At the r²SCAN+U level, RbKPuCl6 (Cc) shows a volume of 30.9 Å³/atom.
At the r²SCAN+rVV10 level, Zn3InSb3 (R-3) shows an absorption of a small sphere in water (400 to 700 nm) of 11 μm²/μm³ and an absorption of a small sphere in water (700 to 1350 nm) of 6.9 μm²/μm³.
According to r2SCAN, Ba2In2O5 (C2/c) has a hole mass (at 31° from a) of 0.50 m_e, a hole mass (along b) of 1.8 m_e and a hole mass (at 31° from the normal to the ab plane) of 2.0 m_e.
According to r2SCAN, UIrGa (P-62m) has a states at Fermi level with spin-orbit coupling of 0.52 per eV per atom.
At the r²SCAN+rVV10 level, La3YSe4 (Cmmm) shows an energy of formation of -2.21 eV/atom.
At the r2SCAN level, Yb2Cu4As3 (P-62m) shows an electrons per atom (filled shells, Yb 5d) of 2.1, an electrons per atom (filled shells, Yb 4f) of 13.7, a band centre from the Fermi level (filled shells, Yb 4f) of -0.31 eV, an electrons per atom (filled shells, Cu 3d) of 9.7, a band centre from the Fermi level (filled shells, Cu 3d) of -3.29 eV and an electrons per atom (filled shells, As 4s) of 1.5.
According to r2SCAN, Y2CrZnC (P4/mmm) has an absorption of a small sphere in water (400 to 700 nm) of 16 μm²/μm³ and an absorption of a small sphere in water (700 to 1350 nm) of 6.0 μm²/μm³.
At the r²SCAN+rVV10 level, ZnGa2Te3S (P1) shows a shear modulus of 24.3 GPa, a Young's modulus of 60.6 GPa, a Poisson ratio of 0.25, a density of 5.31 g/cm³, a hydrostatic bulk modulus of 39.5 GPa and a universal anisotropy index of 1.0.